- Rh-doped Σ5 (210)[001] symmetric tilt grain boundary of bcc Mo, one segregated atom for every 0.89 nm² of boundary: RPBE (remark: the same calculation in r2SCAN missed its lab check) segregation energy from a substitutional site in bulk Mo (negative if bound) (most stable site) -1.10 eV
- ordered Hf$_{0.5}$Zr$_{0.5}$O$_{2}$ in Pc, #7, complex formed by substitutional Ti on the Hf site and substitutional C on the O site, polar orthorhombic phase, Hf and Zr in alternate (001) planes, charge -1, spin 1/2, on the O site with 2 Hf and 1 Zr at a mean 2.11 Å, about C1 symmetry, nucleus: Zr with 6 O at 2.03 to 2.32 Å and 1 C at 2.27 Å, 2.27 Å from the atom with the most spin: r2SCAN on HSE06 geometries (remark: this charge is never the stable one) net spin on the atom (in its Voronoi cell) 0.011 electrons
- the reaction Zr(CH3O)(MeCp)* → Zr(MeCp)* + CH3O* on Si-terminated ZrSi2(021) (axes c < a < b): r2SCAN+rVV10//rev-vdW-DF2 (remark: this method puts whole depositions too far uphill) reaction energy (each species adsorbed separately) -0.36 eV
- HCHO(ads) → HCO(ads) + H(ads) on acetylacetonate-covered Ir(111) (3.1 ligands/nm²), 1.61 nm² cell, acac: acetylacetonate: harmonic transition-state theory on RPBE//rev-vdW-DF2 (remark: the layer rearranges into a lower form than its reference; the layer has a lower arrangement that the search missed; the layer rearranges into a higher form than its reference, and a lower one may exist; the search may have missed a lower arrangement of the layer; the saddle is mainly another motion than the bond's breaking) log10 of the backward rate constant in s⁻¹ (300 °C, per site at unit coverages) 9.8
- Si$_{2}$N$_{2}$O in Cmc2$_{1}$, #36, complex formed by a N-on-O antisite and substitutional C on the N site, charge +1, spin 1/2, about C1 symmetry, nucleus: Si with 1 O at 1.62 Å and 3 N at 1.72 to 1.76 Å, 5.57 Å from the atom with the most spin: PBEsol on HSE06 geometries (remark: the isotropic part lacks core polarization) isotropic ²⁹Si hyperfine coupling a -8.57 MHz, axial ²⁹Si hyperfine coupling b (A∥ = a + 2b) -0.96 MHz
- wurtzite-type Al$_{0.86}$Sc$_{0.14}$N(0001) capacitor with Ta-terminated TaN(111) electrodes at zero bias, thickness = 8 cation planes, lower-concentration cation in ordered zigzag chains, misfit strain applied to the rock-salt TaN electrodes, abrupt interfaces and a single domain assumed: r2SCAN+rVV10 (remark: this method missed its lab check; an electrode reconstructed; includes any change in the interface's bonding) change in the electron barrier on polarization switching (pointing away from the electrode minus toward it) -0.18 eV, effective screening length -0.006 Å
- Ni$_{2}$Si in Pnma, #62, interstitial Cl atom, 1 bar Cl$_{2}$ atmosphere, in the absence of compound formation: DFT-r2SCAN (remark: not checked against measurements; the small cell strains the interstitial, raising its energy) log10 of the solubility in Cl atoms per host atom (100 °C) -86.8, log10 of the solubility in Cl atoms per host atom (400 °C) -50.4, log10 of the solubility in Cl atoms per host atom (800 °C) -33.5
- gas-phase reaction SiH(CH$_{3}$)$_{3}$ + HBr → SiHBr(CH$_{3}$)$_{2}$ + CH$_{4}$: transition-state theory with Eckart tunneling on ωB97M-V//ωB97X-D3(BJ) (remark: this method missed its lab check on rates) log10 of the rate constant in cm³ molecule⁻¹ s⁻¹ (100 °C, high-pressure limit) -32.5, log10 of the rate constant in cm³ molecule⁻¹ s⁻¹ (200 °C, high-pressure limit) -28.4, log10 of the rate constant in cm³ molecule⁻¹ s⁻¹ (300 °C, high-pressure limit) -25.7, log10 of the rate constant in cm³ molecule⁻¹ s⁻¹ (400 °C, high-pressure limit) -23.8
- alpha-GeSe in Pnma, interstitial Li, with the pure elements as reservoirs: DFT-HSE06 (remark: a lower state may be missing; not checked against measurements) formation energy with Fermi level in mid gap -0.75 eV, most stable charge with Fermi level in mid gap 1 e, formation energy with Fermi level at valence band top (charge +1) -1.43 eV
- AlN in P6$_{3}$mc, #186, cleavage fracture on (11$\bar{2}$2) planes, wurtzite, non-planar (corrugated) fracture plane whose faces interpenetrate by 0.31 Å, Al outermost on one face, N on the other: DFT-r2SCAN (remark: not checked against measurements; this cut was chosen for its relaxed work, and a flat one may break fewer bonds) peak traction (in rigid separation) 60.2 GPa, opening at the peak traction 0.64 Å
- gaseous WCl5(NMe3), name: pentachloro(trimethylamine)tungsten: ωB97X-D3(BJ) highest Hirshfeld spin population on one Cl atom 0.08, Hirshfeld spin population on the trimethylamine ligand 0.01
- freestanding (001)-oriented monoclinic ZrO$_{2}$ (P21/c) thin film with a thickness of 6 cation layers, 2×1 surface cell, unpassivated surfaces, 1 Sr_Zr and 1 V_O per 54 Å² supercell, dopants in the first (outermost) cation layer: r2SCAN+rVV10 (remark: not checked against measurements) mean effective coordination number of Sr 4.4, mean bond length of Sr 2.464 Å, mean Bader charge of Sr 1.63 e, shortest distance from Sr to O vacancy 2.15 Å, mean change in the bond vectors far from the dopants 0.04 Å
- rutile SnO$_{2}$, substitutional Ir on the Sn site, charge +1, spin 1, about D2h symmetry, nucleus: Sn with 6 O at 2.06 to 2.08 Å, 5.87 Å from the atom with the most spin, mean of 4 alike: DFT-HSE06 (remark: the isotropic part lacks core polarization) isotropic ¹¹⁹Sn hyperfine coupling a 2.85 MHz, axial ¹¹⁹Sn hyperfine coupling b (A∥ = a + 2b) -0.33 MHz
- alpha-Al2O3 in R-3c, Mg on Al's site next to Zn on Al's site, charge +1, spin 3/2, about C1 symmetry, nucleus: Al with 6 O at 1.83 to 1.99 Å, 6.6 Å from the atom with the most spin: DFT-HSE06 (remark: the isotropic part lacks core polarization) principal ²⁷Al hyperfine value (smallest in size) -7.31 MHz, principal ²⁷Al hyperfine value (middle in size) -8.33 MHz, principal ²⁷Al hyperfine value (largest in size) -8.60 MHz
- cubic Y$_{2}$O$_{3}$, complex formed by a missing O atom and substitutional Ge on the Y site, energetically preferred configuration in each charge state: DFT-r2SCAN (remark: not checked against measurements) transition level above valence band (+1/-1) 3.55 eV, pressure coefficient of the transition level's height above the valence band (+1/-1) 27 meV/GPa, pressure coefficient of the transition level's depth below the conduction band (+1/-1) 1 meV/GPa
- ordered AlSb$_{0.125}$As$_{0.875}$ in F$\bar{4}$3m, #216, substitutional Nb on the Al site, ordered alloy, 16e site, 4 As neighbours at a mean 2.48 Å: DD-RSH-CAM highest stable charge 1 e, lowest stable charge 0.00 e
- HfO2 on Si(001), Si atom (bonded to 4 Si at 2.41 to 2.54 Å; 0.8 Å from the defect's centre; 4.0 Å into the Si from the interface) at a Si vacancy (charge -1; spin moment 1 μB; 4.6 Å into the Si from the interface) in a stack: PBEsol ΔSCF on HSE06 geometries (remark: atoms' shifts narrowly missed their lab check; one small model of the interface; atoms move off their sites; the frozen core made Si's shifts 12% too large in test molecules) initial-state part of the Si 2p shift (relative to the mean line inside the Si without the defect) 0.40 eV, final-state (screening) part of the Si 2p shift (relative to the mean line inside the Si without the defect) -0.18 eV
- NaCl-type ZnO with Zr on 4.17% of cation sites, compensated by 4.17% cation-site vacancies, zero external stress, random alloy modelled by one Zn$_{44}$Zr$_{2}$O$_{48}$ SQS: DFT-r2SCAN (remark: not checked against measurements) lattice constant a 4.277 Å
- Si vacancy near the interface of SiO2 on Si(001) under 1.5% biaxial tension, depth 2.1 Å in Si (interface 1), site coordinated by 4 Si: HISS (remark: one site in one model; shallow levels aren't counted; the defect moves or rebonds away from this site; includes a wider rearrangement of the stack; its rebonding leaves an atom further out short of a bond) stable charge with the Fermi level at the CBM of Si -1 e
- Ge(100)-(2×1), with one Cl on each dimer atom, one impact of a neutral 25 eV Ar atom, incident along the normal, aimed at a point 0.1 Å from the highest atom, which is Cl, on a line that passes 0.10 Å from Cl 2.0 Å above the top and 0.69 Å from Ge at the top, slab at 0 K, depths below the host's highest atom, negative above it: r2SCAN molecular dynamics (remark: one trajectory, not a mean) depth of the projectile (at 1.2 fs) -5.70 Å, depth of the projectile (at 7.1 fs) -5.05 Å, depth of the projectile (at 13 fs) -4.40 Å, depth of the projectile (at 19.3 fs) -3.76 Å, depth of the projectile (at 25.9 fs) -3.30 Å, depth of the projectile (at 40.2 fs) -3.23 Å
- reaction Co(iPr-dad)2* → Co(CH3CH(CH3)NCHCNCH(CH3)CH3)(iPr-dad)* + H* on Co/Si-terminated CoSi(100) precovered with 3.8 I per nm², 1.56 nm² cell, iPr-dad: 1,4-diisopropyl-1,4-diazabutadiene: rev-vdW-DF2 (remark: this method missed its lab check on clean surfaces' barriers; the search may have missed a lower arrangement of the layer; it binds differently on the clean surface) energy of the transition state less that on the clean surface, both relative to the gas -0.11 eV
- Si$_{0.5}$Ge$_{0.5}$(100)-p(2×2) (clean, asymmetric-dimer model), C atom (in CH3; bonded to 3 H, and to Si of the surface) of reacted GaMe3 (split into C2H6Ga (on Ge) and CH3 (on Si)), at a coverage of 0.82/nm²: r2SCAN on r2SCAN+rVV10 geometries (remark: one random arrangement of the alloy; other products may be lower) Bader charge of C (ground state) -0.73 e, Bader charge of C (with the core hole, counting its charge) -1.36 e, adsorbate's gain of Bader electrons with the core hole (which overstates the charge transfer) 0.23
- amorphous oxide of In and Ga in the atomic ratio 2:1, Ga atom (bonded to 5 O; 3.60 Å from the defect) at an O vacancy holding two H (charge +2; as one H on metal and a hydroxyl; the missing O was bonded to 2 In and 2 Ga; nearest metals Ga at 1.8 Å, Ga at 1.9 Å, In at 2.7 Å, In at 3.2 Å and Ga at 3.5 Å): DFT-r2SCAN (remark: not checked against measurements; a learned potential made the glass; includes a lasting rearrangement of the glass; without the cell's charged background, about 0.2 eV higher per unit of positive charge; with the core hole its sign may differ) initial-state Ga 1s binding-energy shift (relative to its element's mean in the defect-free film) -0.12 eV, initial-state Ga 1s binding-energy shift (relative to the same atom without the defect) -0.04 eV
- am-InGaZnO$_{4}$, O atom (of a hydroxyl; neighbours Ga at 1.88 Å (which has 4 O), In at 2.23 Å (6 O); H at 0.992 Å; 0.99 Å from the defect) at interstitial H (charge +1; as a hydroxyl; nearest metals Ga at 2.5 Å, Ga at 2.5 Å, In at 2.8 Å, In at 2.8 Å and Ga at 3.2 Å): r2SCAN ΔSCF (remark: a learned potential made the glass; includes a lasting rearrangement of the glass; without the cell's charged background, about 0.2 eV higher per unit of positive charge) core-level O 1s binding-energy shift (relative to its element's mean in the defect-free film) 0.71 eV
- HfC in Fm$\bar{3}$m, #225, vacancy-mediated migration of Ru, replacing hafnium, with a hafnium-site vacancy as its partner: DFT-r2SCAN (remark: not checked against measurements) solute-vacancy binding energy (positive if they attract) 1.11 eV
- single oxygen vacancy with an added NH unit near the amorphous SiO$_{2}$/amorphous InGaZnO$_{4}$ heterointerface, 3.3 Å into the a-InGaZnO$_{4}$ from interface 1: DFT-HSE06 (remark: one site in one model; shallow levels aren't counted; the passivant doesn't stay bonded at the defect; includes a wider rearrangement of the stack; a more oxidized form may be more stable; its depth differs with its charge) stable charge with the Fermi level at the VBM of amorphous InGaZnO4 6 e
- monoclinic ZrO$_{2}$ in P2$_{1}$/c, #14, complex formed by substitutional C on the O site and substitutional Al on the Zr site, charge +2, spin 1/2, on the O site with 3 Zr at a mean 2.09 Å, about C1 symmetry, nucleus: O with 1 C at 1.38 Å and 2 Zr at 2.13 to 2.19 Å, 1.38 Å from the atom with the most spin: r2SCAN on HSE06 geometries (remark: in a test radical the isotropic part was over 25% off the all-electron value) isotropic ¹⁷O hyperfine coupling a -13.7 MHz, axial ¹⁷O hyperfine coupling b (A∥ = a + 2b) -10.3 MHz
- MgO in Fm-3m, Ti on Mg's site next to a vacancy of O, charge 0, spin 1, about C4v symmetry, nucleus: Ti with 5 O at 2.14 to 2.27 Å, part of the defect and with the most spin: PBEsol on HSE06 geometries (remark: transition-metal guests' couplings missed their lab check; much of the isotropic part may be the PAW potential's error; the orbital term is left out, and may be large) isotropic ⁴⁷Ti hyperfine coupling a 18.5 MHz
- β-Si3N4(0001) with 6.0 NH2 and 6.0 NH per nm², band of the Si-N stretch of NH2 bonded to Hf and Si (2 modes per cell) at the reacting site after the step N-HfCl(NH2)2* + NH3 → N-Hf(NH2)3* + HCl (earlier: HfCl4 binds at N-H and loses Cl as HCl, then NH3 replaces the grafted group's Cl with NH2, releasing HCl (twice)), 1.5 nm² cell: rev-vdW-DF2 (remark: such values missed their lab check in r2SCAN+rVV10; the product may have lower forms; less sure, as it couples to atoms that were held) harmonic wavenumber (intensity-weighted mean) 768 cm-1
- gaseous TiEt4, name: tetraethyltitanium: B2GP-PLYP-D3(BJ)//ωB97X-D3(BJ) (remark: not checked against measurements) vertical ionization energy 8.59 eV, adiabatic ionization energy (the cation is rearranged) 7.42 eV, vertical electron affinity -0.04 eV, adiabatic electron affinity 0.50 eV, anion vertical detachment energy 0.76 eV
- Pt atom inserted into amorphous HfO$_{2}$, defect charge -1, E$_{F}$ at mid-gap, mean over cells (lowest-energy site in each): DFT-r2SCAN (remark: not checked against measurements; a learned potential made the glass; the glass settled further in some cells) solution energy (against bulk Pt) 3.58 eV, solution energy (against a free Pt atom) -2.09 eV
- 4H-SiC, interstitial Ru atom, M$_{tot}$ = 1 μ_B at q = +1, M$_{tot}$ = 0 μ_B at q = 0, metastable state at q = 0: DFT-HSE06 (remark: one charge is never the lowest (negative U); a lower electronic state was found; the carrier changes its orbital on the way; such barriers missed their lab check, and real ones can be far lower) Marcus capture barrier (electron capture at charge +1) 0.01 eV, Marcus capture barrier (hole capture at charge 0) 1.38 eV